| Compound | Space group | Case | Functional | Remark | Result |
|---|---|---|---|---|---|
| (2×1)-reconstructed Si₀.₅Ge₀.₅(100) surface with each dimer atom terminated by one fluorine atom | - | etch step (*Si)SiF3 + *Ge-F → *Si-*Ge + SiF4(g), where the two that stay were already bonded before the step (SiF4 leaving, with a neighbour's F; once the site has reacted with 2 F2), at the Si that starts bonded to F at 1.56, F at 1.58, F at 1.60 and Si at 2.33 Å, whose 2.33 Å bond breaks, 1.22 nm² cell | HSE06-D3(BJ)//r2SCAN+rVV10 | r2SCAN+rVV10 missed its lab check on desorption; may include the relief of strain in an etched pit; one random arrangement of the alloy | energy change on reaction to the separated products -0.09 eV |
| slab model of the antipolar orthorhombic Pbca ZrO₂ (001) surface (free-standing, 6 cation layers) | - | indexed on a 10.1 × 5.3 × 5.1 Å cell, at +3% biaxial strain, bare | r2SCAN+rVV10 | not checked against measurements; it may have no barrier to the lower form; only metastable | longitudinal surface stress along the 5.42 Å edge of the surface cell (negative if compressive) -3.21 N/m; surface stress f⊥ (perpendicular to the 5.42 Å cell edge, positive for tension) -4.96 N/m; absolute value of the shear surface stress τxy with x parallel to the 5.42 Å lattice vector 0.53 N/m |
| NiSi2 | Fm-3m | H trapped at a vacancy of Si, H next to 1 Ni and 1 Si, including the vacancy's formation, H taken from H2 gas, removed Si referred to the pure element | PBEsol on rescaled r2SCAN geometries | not checked against measurements | energy of solution ΔE_sol (ZPE not included) 1.06 eV; zero-point-corrected dissolution energy (zero-point term from r²SCAN) 1.12 eV |
| Si-Si oxidation in the Si(SiH₃)(OH)₂-SiH₃ silicon cluster model by H₂O₂(aq) | - | no further explicit waters, etchant at 1 mol/L, one-step oxidation | ωB97M-V/SMD//B3LYP-D4 | this method missed its lab check; the change with temperature is unreliable; probably too high, as this functional overestimates saddles with a long O-O bond | overall free-energy barrier ΔG‡ (80 °C, largest climb from the reactants or any earlier minimum) 142.7 kJ/mol; log₁₀(k_TST/s⁻¹) per bond (80 °C, [etchant] = 1 M) -8.2 |
| a-InGaO (In:Ga = 1:2) | - | Ga atom (bonded to 4 O; 3.88 Å from the defect) at an O vacancy (charge 0; the missing O was bonded to 3 Ga; nearest metals Ga at 1.5 Å, In at 2.2 Å, Ga at 2.8 Å, Ga at 2.9 Å and Ga at 3.4 Å) | LAK on r2SCAN geometries | such values missed their lab check; a learned potential made the glass | nuclear quadrupole coupling constant C_Q of ⁷¹Ga 23.5 MHz |
| surface reaction CH₃CH₂I(ads) → CH₂CH₂I(ads) + H(ads) on Cp-covered Ru(0001) (1.9 Cp nm⁻²) | - | 1.59 nm² cell | rev-vdW-DF2 | this method missed its lab check on clean surfaces' barriers; any barrier to entering the layer is left out; the saddle is mainly another motion than the bond's breaking; a reactant or product has no intact minimum; further bonds break past the saddle | transition-state energy relative to the gas-phase reactant -1.13 eV |
| a-InGaZnO₄ obtained at a quenching rate of 270 K ps⁻¹ | - | Ga atom (bonded to 5 O; 3.63 Å from the defect) at an O vacancy with one H 3.5 Å away (charge -1; as H on metal; the missing O was bonded to 1 In and 3 Zn; the metals nearest to the vacant site are In at 1.6 Å, In at 1.8 Å, Zn at 2.0 Å, Zn at 3.6 Å and In at 3.9 Å) | r²SCAN | not checked against measurements; a learned potential made the glass; metals trap two of the electrons, and in HSE06 such forms are almost never as stable as charge +1; includes a lasting rearrangement of the glass; without the cell's charged background, about 0.2 eV higher per unit of positive charge; with the core hole its sign may differ | initial-state Ga 1s core-level shift (CLS) from the mean Ga binding energy in the defect-free film -0.22 eV; defect-induced initial-state shift in the Ga 1s binding energy of the same atom 0.06 eV |
| substitutional germanium on an zirconium site in a-ZrB₂ | - | mean over sites | r²SCAN | not checked against measurements; a learned potential made the glass; some hops differ from the host atom's; sites were chosen for an easy hop of the host's atom | E_bind to an adjacent Zr vacancy (> 0 for attraction) 0.15 eV |
| diamond-cubic Ge | Fd-3m | Al on Ge's site next to In on Ge's site, net spin 1 μB at charge -1 and 0 μB at charge -2 | HSE | the pair isn't bound at some charges; such values missed their lab check | E(q = -1, Req of q = -2) − E(q = -1, Req of q = -1) 0.14 eV; Huang–Rhys factor on the q = -1 potential energy surface, starting from the q = -2 structure 9.6; effective phonon energy ħΩ in charge state -1, along the -1/-2 configuration coordinate 14 meV; E(q = -2, Req of q = -1) − E(q = -2, Req of q = -2) 0.16 eV; Huang–Rhys factor on the q = -2 potential energy surface, starting from the q = -1 structure 9.8; effective phonon energy ħΩ in charge state -2, along the -1/-2 configuration coordinate 17 meV |
| wurtzite BeO | P63mc | Pb on Be's site, with the pure elements as reservoirs | rev-vdW-DF2 with HSE06 band edges | not converged with the cell's size; not checked against measurements | defect formation energy E^f for a mid-gap Fermi level 10.23 eV; most stable charge state with the Fermi level at midgap 0.00 e |
| α-Ga₂O₃ | R3̄c, rhombohedral | fluorine at an interstitial site, charge -1 | r²SCAN | - | on-site force constant of F along the softest direction 9.4 eV/Å²; on-site force constant of F along the intermediate principal axis 9.4 eV/Å²; on-site force constant of F along the stiffest direction 26.1 eV/Å² |
| amorphous multicomponent oxide with In, Ga and Zn cations in a mole ratio of 5:1:3 | - | O atom (bonded to 4 In; 2.89 Å from the defect) at an O vacancy (charge 0; the missing O was bonded to 2 In and 2 Zn; nearest metals Zn at 1.6 Å, Zn at 1.7 Å, In at 2.0 Å, In at 2.3 Å and Ga at 3.3 Å) | r²SCAN | such values missed their lab check; a learned potential made the glass; the structure isn't a minimum in HSE06 | C_Q(¹⁷O) 3.10 MHz; quadrupole asymmetry parameter η 0.78 |
| rhombohedral LiNbO₃ | R3c, rhombohedral | substitutional rhodium impurity at the lithium site | DD-RSH-CAM | this charge state isn't settled | nearest-neighbor Rh-O distance (charge state 0) 2.27 Å; Rh displacement from the ideal lattice site, charge state 0 0.19 Å; nearest-neighbor Rh-O distance (charge state -2) 2.00 Å; Rh displacement from the ideal lattice site, charge state -2 0.92 Å |
| cubic NiAl | Pm3̄m, cubic | random distribution of Mg on the Al sublattice, 6.1 per 100 lattice sites, or 12% of the Al sites | GGA-PBEsol | - | N(EF) 0.44 states/(eV atom) |
| a-GaZnO (Ga:Zn = 5:1) | - | Ga atom (neighbours O at 1.87, 1.88 and 1.91 Å; nearest metal Zn at 2.96 Å; 1.92 Å from the defect) with the most spin in its sphere at an O vacancy holding one H (charge 0; as H on metal; the missing O was bonded to 2 Ga and 2 Zn; nearest metals Zn at 1.8 Å, Ga at 1.9 Å, Ga at 2.0 Å, Zn at 2.2 Å and Ga at 3.3 Å) | r²SCAN | not checked against measurements; a learned potential made the glass; it may ionize in a larger cell; this method's Ga and In couplings were 30 to 70% too small in two measured radicals; the isotropic part lacks core polarization; this form is never the stable one in HSE06 | a_iso for ⁶⁹Ga 3907 MHz; smallest-magnitude principal value of the ⁶⁹Ga hyperfine tensor 3836 MHz; ⁶⁹Ga hyperfine tensor eigenvalue of second-largest magnitude 3837 MHz; ⁶⁹Ga hyperfine coupling Azz (largest-magnitude principal value) 4047 MHz |
| MoOBr on Si-precovered (17.7 nm⁻²), Si-terminated Mo₃Si(110) | - | 1.35 nm² cell | r2SCAN+rVV10//rev-vdW-DF2 | the same calculation in rev-vdW-DF2 missed its lab check on clean surfaces; the surface itself rearranges; the search may have missed a lower arrangement of the layer | ΔE_ads (negative for stable adsorption) -5.41 eV; change in adsorption energy relative to the clean surface (positive = weaker binding) -0.24 eV |